r²SCAN+rVV10 predicts that the reaction PH3(g) → PH2* + H* (dissociative adsorption) at two atoms of one trimer (bare As and bare As) on clean InAs(111)B-2×2 (1.92 nm² cell) (remark: not checked against measurements; other bonds change too) has a reaction energy from separated reactants to product of 1.26 eV.
DD-r²SCAN predicts that tungsten at the hafnium position adjacent to interstitial hydrogen in ordered Hf0.5Zr0.5O2 in Pc (total magnetic moment 1 μB for q = -2 and 0 μB for q = -3, metastable configuration at q = -3) (remark: the host also self-traps holes; such values missed their lab check) has a vertical optical emission energy, defect to valence band, charge -3 before capture of 4.95 eV.
r²SCAN-D4//ωB97X-D3(BJ) gives the reactant complex of the gas-phase ligand exchange Sb(N(CH3)2)3 + AlH3 → SbH(N(CH3)2)2 + AlH2(N(CH3)2) (calculated as a singlet) (remark: not checked against measurements) a ΔH(298 K) relative to separated reactants of -139.8 kJ mol⁻¹.
r²SCAN+rVV10//rev-vdW-DF2 gives SiH4* + F* → SiH3* + HF* on Si-terminated NbSi2(10-12) with a F precoverage of 16.3 per nm² (1.53 nm² surface supercell) (remark: not checked against measurements; the surface itself rearranges; it may split as it lands; the layer rearranges into a higher form than its reference, and a lower one may exist; the layer has a lower arrangement that the search missed; may include a further rebuilding of the surface) an energy of reaction with all species adsorbed separately of 1.45 eV.
HSE06-D3(BJ)//r²SCAN+rVV10 predicts that the reaction O-Sb(OEt)2* + H → O-Sb(OEt)* + EtOH (ligand's removal by a hydrogen atom; following O-H* + Sb(OEt)3 → O-Sb(OEt)2* + EtOH; the grafted Sb is bonded to one O of the surface) on α-cristobalite SiO2(101) with 4.9 single Si-OH groups per nm² (surface cell area 1.63 nm²) (remark: not checked against measurements) has a pre-reaction adsorption energy, negative when bound of -0.02 eV, a ΔE_rxn from the separated reactants to the separated products of -0.79 eV, an E_rxn at the most stable site found (separated products vs. separated reactants) of -0.86 eV, an E_rxn with the gaseous product still adsorbed, relative to the separated reactants of -1.63 eV and a ΔE_des of the gaseous product of 0.84 eV.
r²SCAN+rVV10 predicts that reconstructed SrO-terminated tetragonal SrTiO3(001) after hydroxylation, with bridging OH on two Sr and lattice OH, carrying 1.7 adsorbed HF per nm² (surface unit cell of 1.21 nm²) has a mean net atomic charge (Bader) before modification, surface O that gains 1 added H neighbors of -1.31 e, a final-state mean Bader charge of surface oxygen bonded to 1 added H of -1.33 e, a mean length of the intact back bonds to Sr, Ti before the modification (surface O bonded to 1 H of the added atoms) of 2.405 Å and a mean length of the intact back bonds to Sr, Ti after the modification (surface O bonded to 1 H of the added atoms) of 2.563 Å.
PW6B95-D3(BJ)//ωB97X-D3(BJ) gives the gas-phase protolysis SiCl3F + HF → SiCl2F2 + HCl a heat of reaction ΔH at 298 K of -53.0 kJ mol⁻¹.
ωB97X-D3(BJ) gives the product complex of the gas-phase ligand exchange Co(Me-amd)2 + Zn(C2H5)2 → Co(Me-amd)(C2H5) + Zn(Me-amd)(C2H5) (quartet; Me-amd: N,N'-dimethylacetamidinate) an entropy relative to the separated reactants at 298 K and 1 bar of -196.5 J/(mol K), a N···Zn separation in the additional bonding contact between the reactants of 2.10 angstrom, a MBO(N–Zn) for the additional bond between reactants 1 and 2 of 0.33, a q_Hirshfeld (first reactant fragment) of 0.11 e and a total spin population on the atoms of the first reactant of 2.86.
harmonic transition-state theory on r²SCAN+rVV10//rev-vdW-DF2 gives the reaction RhCp(CO)2* → RhCp(CO)* + CO* on Rh(211) precovered with 1.7 (Cp) per nm² (1.78 nm² cell) (remark: the same calculation in rev-vdW-DF2 missed its lab check on clean surfaces' barriers; the layer rearranges into a higher form than its reference, and a lower one may exist; the search may have missed a lower arrangement of the layer; the slab's lower magnetic state isn't used; may be too fast, as any rise to the separated fragments isn't counted) a log10 γ (reaction probability per gas-phase collision with the surface, no blocking by the layer, 300 °C) of 0.0.
optB88-vdW//rev-vdW-DF2 gives the reaction Al(C2H5)(dmap)* → Al(C2H5)* + dmap* on Al-terminated NiAl(100) (dmap: 1-dimethylamino-2-propoxide) (remark: this method puts whole depositions too far uphill) an energy of reaction with all species adsorbed separately of -0.32 eV.
r²SCAN with semicore states gives a Zn atom (bonded to 4 O at 1.90 to 2.02 Å) in amorphous Ga-Zn oxide (Ga:Zn = 1:2) (defect-free, quenched sample 6) (remark: such values missed their lab check; a learned potential made the glass) a C_Q(⁶⁷Zn) of 31.2 MHz.
DFT-r2SCAN predicts that the silicon vacancy at the molybdenum/silicon-terminated (103) face of MoSi2 in the C11b structure (without surface reconstruction) (remark: not checked against measurements; may include the magnetism of the slab's underside; uses lower magnetic states in which it wasn't relaxed; this ideal face wouldn't be stable in equilibrium; may not be converged with the cell's size) has an effective energy of formation at 300 °C with respect to the bulk stoichiometric crystal of 1.30 eV.
DFT-r2SCAN predicts that an O atom (bonded to 2 In and 2 Zn; to 2 In and 1 Zn without the defect; 3.02 Å from the defect) at interstitial H (charge -1; as a hydroxyl; nearest metals Zn at 2.5 Å, Zn at 2.5 Å, In at 2.7 Å, Ga at 2.7 Å and Zn at 3.2 Å) in amorphous In-Ga-Zn oxide (In:Ga:Zn = 2:1:3) (remark: not checked against measurements; a learned potential made the glass; it may ionize in a larger cell; metals trap two of the electrons, and in HSE06 such forms are almost never as stable as charge +1; without the cell's charged background, about 0.2 eV higher per unit of positive charge; with the core hole its sign may differ) has an initial-state oxygen 1s core-electron binding energy minus its mean value in the film without defects of -0.26 eV and an initial-state O 1s core-level shift (CLS) from the same atom's binding energy in the pristine structure of -0.51 eV.
r²SCAN+rVV10//rev-vdW-DF2 gives the fragmentation of surface-bound Ti(cyclo[CCHCHCHCHCH]) into Ti and cyclo[CCHCHCHCHCH] adsorbates on the (0001) face of Ti5Si3 (Si/Ti-terminated) (remark: the same calculation in rev-vdW-DF2 missed its lab check; run without spin, with rev-vdW-DF2's change with spin added; the program warned about an electronic state; no saddle, and the path may rise further) a peak energy of the proposed reaction pathway with respect to the adsorbed reactant of 1.07 eV.
DFT-HSE06 gives iron at the gallium position adjacent to silicon at the gallium position in wurtzite GaN in P63mc (charge +1, spin 5/2, about C1 symmetry, nucleus: Ga with 4 N at 1.94 to 1.96 Å, 3.19 Å from the atom with the most spin) an e²qQ/h for ⁶⁹Ga of 4.83 MHz, a quadrupole asymmetry parameter of 0.28, a local spin population from Voronoi analysis of 0.009 electrons, an integrated s spin density inside the atomic PAW sphere of 0.002 electrons, a p-orbital spin population in the atom's PAW sphere of 0.005 electrons and an integrated d spin density inside the atomic PAW sphere of 0.003 electrons.
DFT-HSE06 gives the Ga_Si defect near the interface of SiO2 with the polar faces of GaN (interface 1 between GaN (Ga face, (0001)) and amorphous SiO2, 2.0 Å into the SiO2, 4 O nearest neighbours) (remark: one site in one model; this method missed its lab check) a 0/-1 CTL relative to the GaN VBM of 0.95 eV, a conduction band minimum of GaN minus the (0/-1) charge transition level of 2.26 eV, a defect level (0/-1) above EV of a-SiO2 of 2.00 eV and an energy from the 0/-1 transition level up to the amorphous SiO2 CBM of 5.47 eV.
DFT-r2SCAN predicts that (10-10) cleavage with Zn replacing Al atoms at the fracture plane in AlN in P63mc (wurtzite-type, Zn sheet concentration 1.62 nm⁻², i.e. 1 per 4 (1×1) cells of the plane, no net charge, original interplanar gap of 1.79 Å at the cut, each half ending in Al and N, Zn at the surface following cleavage and relaxation) (remark: may depend on the slab's thickness; on a k-mesh that may miss the band edges) has a computed slab bandgap with surface states of 1.13 eV.
DFT-HSE06 predicts that carbon at the oxygen position in A-La2O3 (total magnetic moment 1 μB for q = +3 and 2 μB for q = +2, metastable configuration at q = +2) (remark: one charge is never the lowest (negative U); a lower electronic state was found; the host also self-traps holes; such values missed their lab check) has a photoluminescence linewidth at 0 K for recombination of a valence-band hole with the defect in charge state +2 of 0.43 eV.
DFT-r2SCAN gives Ni at the Σ9 (111)/(-1-15)[1-10] asymmetric tilt grain boundary in fcc Cu (substitutional at Cu site, 1.0 solute atoms/nm²) (remark: a lower structure may exist; the solute's site lies off the boundary plane) a min. Ni-Cu interatomic distance, d_min of 2.40 angstrom, a Bader charge qB of the Ni impurity of -0.11 e and a GB expansion along the plane normal, referenced to the clean GB of 0.00 angstrom.
LC-ωPBE gives a Si dangling bond (backed by two O and one Si) near the interface of SiO2 on Si(111) (1.4 Å into the amorphous SiO2 from interface 1, total charge 0, reaction: Si• + H2O → Si-OH + H) (remark: one path at one site in one model; the bonds that change differ from those named; the released atom ends up bonded, not free; an end point may not be fully relaxed; the path dips below its end; only one step of a longer route, starting from an intermediate; not checked against measurements) an activation energy for the reverse reaction, Ea,r of 0.79 eV.
PBEsol ΔSCF on r²SCAN+rVV10 geometries gives a C atom (in C4H15HfN4; bonded to 3 H and N; one of 4 alike) of the adsorbed product of the step N-Hf(NMe2)3* + N2H4 → N-Hf(NMe2)2(NHNH2)* + HNMe2 (earlier: Hf(NMe2)4 binds at N-H and loses NMe2 as HNMe2) on Si3N4(0001) (β phase, NH2: 6.0 nm⁻², NH: 6.0 nm⁻²) (θ = 0.67 nm⁻²) (remark: not checked against measurements; the product may have lower forms) a C 1s core-level shift (CLS) vs. C bonded to 3 H and N in gas-phase TDMAH, averaged over 8 such atoms of -1.67 eV.
DFT-HSE06 gives interstitial silver in B4C in Cm a dNN(Ag–B) at q = +1 of 2.00 angstrom and a dNN(Ag–B) at q = -1 of 2.02 angstrom.
harmonic transition-state theory on rev-vdW-DF2 predicts that the reaction Ni(CH2CHCH2)(Cp)* → Ni(cyclo[CCHCHCHCH])(CH2CHCH2)* + H* on Si-terminated NiSi2(111) precovered with 5.2 H per nm² (1.15 nm² surface supercell) (remark: this method missed its lab check on clean surfaces' barriers; DFT didn't follow the whole path; may be too fast, as any rise to the separated fragments isn't counted) has a log₁₀ of the forward rate constant kf (s⁻¹) at 200 °C of 5.9, a log₁₀ of the forward rate constant kf (s⁻¹) at 300 °C of 7.3, a log₁₀ of the forward rate constant kf (s⁻¹) at 400 °C of 8.3 and a log10 γ (reaction probability per gas-phase collision with the surface, no blocking by the layer, 300 °C) of 0.0.
r²SCAN+rVV10 predicts that monolayer In2Se2Te in the α-In2Se3 structure with atomic sequence Se–In–Se–In–Te from bottom to top (energy zero: polar form, fourfold metal down, structure: AbCaB, sixfold metals, middle anion centred, lattice of the polar form) (remark: not checked against measurements; rough, as the gap is nearly or fully closed) has an energy measured from that of the polar configuration of 201.08 meV per 5-atom cell.
TASK on r²SCAN+rVV10 geometries gives Te-site-doped 2H-MoTe2 (P63/mmc) with an atomic ratio As/(Te + As) of 1.56% (4.1×10²⁰ cm⁻³) (layered bulk crystal, periodic neutral dopants, pristine r2SCAN+rVV10 cell, no SOC) (remark: not checked against measurements) a doping-induced shift of the lowest level of the split valence band edge (minority spin) of -0.344 eV, a spectral weight of the lowest minority-spin level formed by the splitting of the top of the valence band of 13 %, a minority-spin VB edge shift (doped − undoped), second-lowest split level of 0.108 eV and a spectral weight of the next-to-lowest minority-spin level formed by the splitting of the top of the valence band of 85 %.
PBEsol on r²SCAN geometries predicts that osmium diffusion via vacancies in Nb2N in P-31m (on the Nb sublattice, in a pair with one Nb vacancy) (remark: not checked against measurements; activation energies built on it missed their lab check) has a migration energy in the (001) plane of 3.25 eV, an Em (3D), upper bound of 3.96 eV and a highest transition-state energy among the impurity hops, referenced to the ground-state impurity–vacancy complex of 2.74 eV.
LAK + Landauer transport gives interstitial N at the Σ5 (310)[001] symmetric tilt grain boundary in θ-CuAl2 (boundary loaded with 1.1 solute atoms per nm²) (remark: the same calculation in r2SCAN missed its lab check on pure metals' clean boundaries; may include another fault beside the boundary; may not be converged) a ΔRA relative to the clean boundary of 0.2 fΩ m², an ASR (area-specific resistance) of 0.724 fΩ m², a 1 − T̄ (T̄ = mean electron transmission probability) of 39.7 % and a Landauer conductance per unit cross-sectional area of 0.5483 ×10¹⁵ S/m².
RPBE gives Al diffusion along the coincidence interface of Mo(110) with Ti-terminated TiN(111) (matched at 14:13 surface cells, rotated by 0.8°, TiN strained by 0.2% and -2.7%) (remark: the same calculation in r2SCAN missed its lab check; an idealized interface) an Em of the Al–vacancy complex on Mo sites, ∥ [-111] of 1.32 eV and an Em of the Al–vacancy complex on Mo sites, ∥ [1-12] of 1.32 eV.
DFT-r2SCAN gives WC in P-6m2 (WC-type structure, under a constant hydrostatic pressure of 8 GPa, in tension along [0001], other stresses relaxed, stress and strain counted from the hydrostatic state) (remark: past the first instability in r2SCAN) a lowest phonon frequency at 15% tensile strain (small-supercell wavevectors, translational modes excluded, negative if imaginary) of -7.57 THz and a lowest phonon frequency at 22.5% tensile strain (small-supercell wavevectors, translational modes excluded, negative if imaginary) of -11.11 THz.
PBE0-D3(BJ)//ωB97X-D3(BJ) gives the reactant complex of the gas-phase reaction Al(CH3CH(CH3)O)(CH3)2 + Si(NH2)(OSiH3)3 → Al(CH3CH(CH3)O)(CH3)(NH2) + Si(CH3)(OSiH3)3 (singlet; second reactant: a molecular model of an amino group on oxide; surface modeled: silicon oxynitride) (remark: not checked against measurements) a ΔH(298 K) relative to separated reactants of -111.4 kJ mol⁻¹.
r²SCAN+rVV10 predicts that a C atom (bonded to 3 C and O) of intact adsorbed tBuOH on clean Mo(110) surface (θ = 0.89 nm⁻²) has a smallest bond length d(C–C) of 1.51 angstrom, a maximum bond distance r_max(C–C) of 1.52 angstrom, a bond distance R(C–O) of 1.51 angstrom and a height relative to the topmost heavy atom of the surface before adsorption of 3.3 angstrom.
RPBE//r²SCAN+rVV10 gives the reaction O-H* + SiMe3(NMe2) → O-SiMe3* + HNMe2 (first ligand exchange) on Si(111), with one OH on each top Si atom (1.15 nm² cell) (remark: r2SCAN+rVV10 missed its lab check on barriers) an activation energy (largest minimum-to-saddle rise) of 1.08 eV, an apparent barrier referenced to separated reactants of 1.26 eV and a reverse reaction barrier, largest minimum-to-saddle-point rise of 1.47 eV.